Formula	Symmetry	System	Functional	Remark	Result
Pt	Fm-3m	Si substituting for Pt, 1 in 27	optB86b-vdW	-	mean density of states in a window of roughly ±0.4 eV centred on EF 1.341 states/eV per atom
Ni3Ti-type TiPt3	-	Sb_Pt center (site 1 of 2), on 1 of 24 sublattice sites	MS0	-	mean density of states in a window of roughly ±0.4 eV centred on EF 0.569 states/eV per atom
LaCu2Al3	P6/mmm	Ag_Cu center, on 1 of 18 sublattice sites	r2SCAN	-	mean density of states in a window of roughly ±0.4 eV centred on EF 0.292 states/eV per atom
CaYSe2	P4/mmm	S_Se center (next to 4 Ca and 2 Y), doped with 25% sulfur	WC+SOC	-	mean density of states in a window of roughly ±0.4 eV centred on EF 0.316 states/eV per atom
ScTiCu4GaAl	P4/mmm	Ga_Al⁰ center, 32-atom supercell	r2SCAN	-	mean density of states in a window of roughly ±0.4 eV centred on EF 0.293 states/eV per atom
VCuGa2	P4/mmm	neutral V-on-Ga antisite, 32-atom cell	PBEsol	-	mean density of states in a window of roughly ±0.4 eV centred on EF 0.486 states/eV per atom
Hf2Ti3N4	P-3m1	O_N center (site 2 of 2), on 1 of 16 sublattice sites	r2SCAN+D3(BJ)	-	mean density of states in a window of roughly ±0.4 eV centred on EF 0.412 states/eV per atom
Heusler NbRu2Al	-	Bi_Nb center, doped with 12.5% bismuth	PBEsol	-	mean density of states in a window of roughly ±0.4 eV centred on EF 0.115 states/eV per atom
Sr2Cu3InSn4	P-4m2	Zn_Cu center (5-fold site), on 1 of 12 sublattice sites	HISS	-	mean density of states in a window of roughly ±0.4 eV centred on EF 0.242 states/eV per atom
Bi3Se4	R-3m	-	r2SCAN+D3(BJ)	-	mean density of states in a window of roughly ±0.4 eV centred on EF 0.357 states/eV per atom
TiSbSe4	-	Va_Se⁰ center (next to 2 Sb and 1 Ti) in a sheet, 36-atom supercell	HISS	-	mean density of states in a window of roughly ±0.4 eV centred on EF 0.181 states/eV per atom
Sc2Fe3Ir	R-3m	Va_Fe⁰ center, 24-atom supercell	HSE06	-	mean density of states in a window of roughly ±0.4 eV centred on EF 0.418 states/eV per atom; DOS spin polarization near EF -26.66 %; net spin magnetization integrated over the cell 26.63 μB; largest on-site spin moment 3.156 μB
ordered Zr2CTe0.5Se0.5	P-6m2	-	HSE06	-	mean density of states in a window of roughly ±0.4 eV centred on EF 0.193 states/eV per atom
hexagonal WC	P-6m2	-	r2SCAN+rVV10	-	mean density of states in a window of roughly ±0.4 eV centred on EF 0.144 states/eV per atom
Bi5S8	F-43m	neutral Bi interstitial, 26-atom cell	LDA	-	mean density of states in a window of roughly ±0.4 eV centred on EF 0.113 states/eV per atom
Sc4Rh2CuZn	R-3m	Va_Zn⁰ center, 32-atom supercell	LDA	-	mean density of states in a window of roughly ±0.4 eV centred on EF 0.703 states/eV per atom
NiAg8	I4/mmm	-	WC	-	mean density of states in a window of roughly ±0.4 eV centred on EF 0.442 states/eV per atom
rock-salt CoC	-	-	r2SCAN	-	mean density of states in a window of roughly ±0.4 eV centred on EF 0.772 states/eV per atom
hP16-WB3	-	Va_W⁰ center (site 2 of 2), 48-atom supercell	HSE03	-	mean density of states in a window of roughly ±0.4 eV centred on EF 0.110 states/eV per atom
VPdNi4	F-43m	-	optB86b-vdW	-	mean density of states in a window of roughly ±0.4 eV centred on EF 1.024 states/eV per atom
La2Pt6Zn	P-3m1	-	LDA	-	mean density of states in a window of roughly ±0.4 eV centred on EF 0.395 states/eV per atom
Cr2As	P4/nmm	Mn_Cr center (9-fold site), on 1 of 16 sublattice sites	r2SCAN	doubtful	mean density of states in a window of roughly ±0.4 eV centred on EF 0.577 states/eV per atom; DOS spin polarization near EF -10.15 %; largest on-site spin moment 3.969 μB
Hf2ZrCu5	I4/mmm	-	BLYP	-	mean density of states in a window of roughly ±0.4 eV centred on EF 0.602 states/eV per atom
Ba4CaAl5Sn	P-6m2	Ba_i⁰ center, 33-atom supercell	LDA	-	mean density of states in a window of roughly ±0.4 eV centred on EF 0.415 states/eV per atom